First-principles data

## MgTaGe (P4/nmm)
PBEsol results
remark: without LO-TO splitting
highest zone-center phonon frequency: 283 cm-1

## Ag₂In (Fd3̄m)
PBEsol results
remark: without LO-TO splitting
highest zone-center phonon frequency: 249 cm-1

## Rb₂AuAs (Cmcm)
LDA results
remark: without LO-TO splitting
highest zone-center phonon frequency: 224 cm-1

## KInSe₂ (P3̄m1)
optB88-vdW results
remark: without LO-TO splitting
highest zone-center phonon frequency: 189 cm-1

## Sc₂ZnAl₃ (R3̄m), ε_biax = +1.5% in the (0001) plane, all other strains zero
HSE06 results
remark: without LO-TO splitting
highest zone-center phonon frequency: 411 cm-1

## GaAl₂N₂P (I4̄m2)
PBEsol results
remark: without LO-TO splitting
highest zone-center phonon frequency: 613 cm-1

## Sc₈CuRuRh₂ (I4/mmm)
PET-MAD-S 1.6 (machine-learned potential) results
remark: without LO-TO splitting
highest zone-center phonon frequency: 259 cm-1

## RuB (P6₃/mmc)
PBEsol results
remark: without LO-TO splitting
highest zone-center phonon frequency: 560 cm-1

## KTlCu₄Nb₂S₈ (Pm), (100) in-plane biaxial strain of +1%
PBEsol results
remark: without LO-TO splitting
highest zone-center phonon frequency: 444 cm-1

## ordered Si₀.₂₅Ge₀.₇₅ (R3̄m)
r2SCAN results
remark: without LO-TO splitting
highest zone-center phonon frequency: 470 cm-1

## Hf3Sb (Pm-3m)
rev-vdW-DF2 results
remark: without LO-TO splitting
highest zone-center phonon frequency: 158 cm-1

## TiWAu (P3̄m1)
PBEsol results
remark: without LO-TO splitting
highest zone-center phonon frequency: 287 cm-1

## PdSn (P6₃/mmc)
PET-OMat-S (machine-learned potential) results
remark: without LO-TO splitting
highest zone-center phonon frequency: 200 cm-1

## Mn₂FePb (F4̄3m)
PET-OMat-S (machine-learned potential) results
remark: not the ground state; without LO-TO splitting
highest zone-center phonon frequency: 222 cm-1

## La₂PtCu (Amm2), (100) in-plane biaxial strain of -2.4%
PBEsol results
remark: without LO-TO splitting
highest zone-center phonon frequency: 144 cm-1

## Rb₂NaRhI₄Br₂ (C2/m), P = 1 GPa
r2SCAN results
remark: without LO-TO splitting
highest zone-center phonon frequency: 249 cm-1

## MnCo (Pm3̄m)
HSE06 results
remark: doubtful; without LO-TO splitting
highest zone-center phonon frequency: 246 cm-1

## Cd₂Al₂Se₅ (P3̄m1), at the lattice parameters of Mg₂Al₂Se₅
SevenNet-l3i5+D3(BJ) (machine-learned potential) results
remark: without LO-TO splitting
highest zone-center phonon frequency: 475 cm-1

## WTiO₄ (Imm2)
r2SCAN results
remark: without LO-TO splitting
highest zone-center phonon frequency: 834 cm-1

## InGaB2P3Sb (Cm)
PBEsol results
remark: without LO-TO splitting
highest zone-center phonon frequency: 693 cm-1

## Ge₂S₂SeTe (P3m1)
r2SCAN+rVV10 results
remark: without LO-TO splitting
highest zone-center phonon frequency: 374 cm-1

## Mo3Ni (Pm-3n)
SOGGA results
remark: without LO-TO splitting
highest zone-center phonon frequency: 314 cm-1

## CaAl₂C₂ (P3̄m1)
PBEsol results
remark: without LO-TO splitting
highest zone-center phonon frequency: 595 cm-1

## BaSe₂S (P4̄2₁m), uniaxial [100] strain of -1%
PET-OMat-S (machine-learned potential) results
remark: without LO-TO splitting
highest zone-center phonon frequency: 349 cm-1